Computed values

Within rev-vdW-DF2, Co2PAsSe6 [Cm] is found to have a formation energy from the elements of -0.21 eV per atom.
Within r2SCAN+D3(BJ), ordered NbW0.5Mo0.5S4 [Pmm2] ((010)-plane biaxial strain: +2%) is found to have a distance from W to its farthest first-shell neighbor of 2.435 Å and a lattice strain perpendicular to the (010) planes of -0.479 %.